We ran PBEsol+SOC on LiFe2Si (space group Fm-3m) and found that its theoretical VBM–CBM gap is 0.00 eV.